compound, space group, case, method, remark, formation energy from the elements [eV atom⁻¹]
Na2SnS2Te, No. 44, -, PBEsol+D3(BJ)-ATM, -, -0.7
Hf5In2N3, No. 166, -, hybrid DFT (HSE06), -, -1.2
FePtZnCu, No. 119, -, DFT (PBEsol), -, -0.1
Pt7Al, No. 225, -, PET-OMAD-S (machine-learned potential), -, -0.3
Y3Co2Zn, No. 123, -, GAM, -, 0.0
URhSi5, No. 123, -, DFT (PBEsol), -, -0.3
CsAu2Br3, Cmcm, -, SevenNet-0 (machine-learned potential), doubtful: it relaxed to a cell whose proportions differ from the given one's by over 8%, -0.7
Si2SbTe2Se, No. 6, -, hybrid DFT (HSE06), doubtful: it includes the strain energy of another functional's geometry, 0.1
Sc4As2SbSe, P2/m, -, DFT (PBEsol), -, -1.4
La4InGaN2, P-6m2, -, DFT-LDA, -, -0.9
Ba2Y2O5, P21/c, -, SevenNet-l3i5 (machine-learned potential), doubtful: the cell's symmetry or starting geometry may have kept it from a lower structure, -2.9
Al2Ti2O7, No. 227, -, DFT (PBEsol), -, -2.6
RaIrPtO6, P-31m, -, DFT (r2SCAN), -, -1.3
MgCu2PbSe4, No. 82, -, SCAN+rVV10, doubtful: it includes the strain energy of another functional's geometry, -0.5
CaIn2BaCl6, No. 146, -, PET-OMAD-S (machine-learned potential), -, -1.8
SrMnZnAs, No. 129, -, MACE-MPA-0 (machine-learned potential), -, -0.4
C6H5FN2O2, No. 14, -, DFT-LDA, doubtful: it includes the strain energy of another functional's geometry, -0.3
HfSnO4, No. 30, -, SevenNet-0 (machine-learned potential), -, -2.6
ZrSnPtS6, No. 156, -, rev-vdW-DF2, -, -0.9
TiAs2O6F2, No. 164, -, SevenNet-0+D3(BJ) (machine-learned potential), -, -1.9
TiCr2, No. 227, -, vdW-DF-C09, doubtful: it includes the strain energy of another functional's geometry, -0.1
Sc6ZrTiO2, No. 8, -, DFT (PBEsol), -, -1.2
CoNiInSb, No. 31, -, DFT (r2SCAN), doubtful: it includes the strain energy of another functional's geometry, 0.0
RhCo4Ni, No. 156, -, DFT (PBEsol), -, 0.1
Ca2Sn3O8, C2/m, -, WC, doubtful: it includes the strain energy of another functional's geometry, -2.2
WMoRu2, P4/mmm, -, DFT-LDA, -, 0.1
VCu3, No. 225, -, DFT-LDA, -, 0.1
Cu9In2Ge, No. 139, "ordering with I4/mmm symmetry, 56% of pairs unlike", PET-OMat-S (machine-learned potential), -, 0.0
Mo2CoAl3, No. 166, -, RPA@r²SCAN, -, -0.3
Zn4SSeTe2, P-4m2, -, SevenNet-l3i5 (machine-learned potential), -, -0.6
Li4IrO4, No. 87, -, RPA@r²SCAN, not the ground state, -1.6
PdSbSe, No. 198, -, DFT-LDA, doubtful: it includes the strain energy of another functional's geometry, -0.4